{"formula": "Ba2IrCu", "sg": "R3m, no. 160", "case": "(0001)-plane biaxial strain: +1.5%", "xc": "r2SCAN meta-GGA", "ε_⊥ (normal to the (0001) plane) [%]": -0.587}
{"formula": "InGa4P3Sb2", "sg": "R3m, no. 160", "case": "(0001)-plane biaxial strain: -1.5%", "xc": "r2SCAN meta-GGA", "ε_⊥ (normal to the (0001) plane) [%]": 0.713}
{"formula": "GaAl2N3", "sg": "P3m1, no. 156", "case": "(0001)-plane biaxial strain: +1%", "xc": "r2SCAN meta-GGA", "ε_⊥ (normal to the (0001) plane) [%]": -0.372}
{"formula": "Sn2GeSi5", "sg": "P3m1", "case": "-1.6% biaxial strain in the (0001) plane", "xc": "r2SCAN meta-GGA", "ε_⊥ (normal to the (0001) plane) [%]": 0.553}
{"formula": "ThTlInF6", "sg": "P-6, no. 174", "case": "(0001)-plane biaxial strain: +1.5%", "xc": "r2SCAN meta-GGA", "ε_⊥ (normal to the (0001) plane) [%]": -0.760}
{"formula": "NaRb2TlF6", "sg": "R-3", "case": "-0.75% biaxial strain in the (0001) plane", "xc": "r2SCAN meta-GGA", "ε_⊥ (normal to the (0001) plane) [%]": 0.767}
{"formula": "CdZnIn4O8", "sg": "R3m, no. 160", "case": "(0001)-plane biaxial strain: +1.6%", "xc": "HSE06 hybrid DFT", "ε_⊥ (normal to the (0001) plane) [%]": -1.472}
{"formula": "FeGa2Si", "sg": "P6_3/mmc, no. 194", "case": "(0001)-plane biaxial strain: -3.6%", "xc": "r2SCAN meta-GGA", "ε_⊥ (normal to the (0001) plane) [%]": 2.190}
{"formula": "CsTiO6Cl", "sg": "P312", "case": "-1.2% biaxial strain in the (0001) plane", "xc": "r2SCAN meta-GGA", "ε_⊥ (normal to the (0001) plane) [%]": 0.587}
{"formula": "Ba2BiNbO6", "sg": "R-3, no. 148", "case": "(0001)-plane biaxial strain: -1%", "xc": "r2SCAN meta-GGA", "ε_⊥ (normal to the (0001) plane) [%]": 1.078}
{"formula": "W2N", "sg": "P6_3/mmc, no. 194", "case": "(0001)-plane biaxial strain: +1.6%", "xc": "r2SCAN meta-GGA", "ε_⊥ (normal to the (0001) plane) [%]": -0.905}
{"formula": "PbCdSnS3", "sg": "P3m1", "case": "-0.75% biaxial strain in the (0001) plane", "xc": "HSE06 hybrid DFT", "ε_⊥ (normal to the (0001) plane) [%]": 0.758}